First-principles data

1. Ba8ZrTi7O24 (space group I4mm), (100) surface, ending in ZrTi7O16 over Ba8O8, from the bulk band edges: HSE06 ionization energy 7.24 eV
2. Au2(Se2O5)(SeO3)2 (space group C2/c), interstitial Li, in equilibrium with the phases into which the crystal would decompose: r2SCAN with HSE06 band edges (remark: further charges may be stable) formation energy with Fermi level at valence band top (charge +1) -0.94 eV
3. Sr₃Sc₂O₅Te (space group #123), (102) surface, outermost layer half a plane of Sr, subsurface O, from the bulk band edges: HSE06 electron affinity 0.40 eV
4. Mg₄ZnO₅ (space group #12), Znᵢ, at the chemical potential limit most favorable to the defect: r2SCAN with HSE06 band edges (remark: further charges may be stable) formation energy with Fermi level in mid gap 5.59 eV